formula & space group & case & method & calculated band gap [eV] \\
\hline
trigonal MgCd₂SeTe₂ & P3m1, trigonal & - & hybrid DFT (HSE06) & 1.33 \\
SnSiS₂Se₂ & - & atomically thin sheet, in-plane strain: +1.5%, biaxial & r²SCAN+D3(BJ) & 0.60 \\
orthorhombic Hf₂ZrSiO₈ & Pmm2, orthorhombic & - & DFT (PBEsol) & 1.79 \\
monoclinic Zn₂GaAl₃O₈ & Cm, monoclinic & biaxially strained by +1.6% in the (100) plane & DFT-LDA & 2.43 \\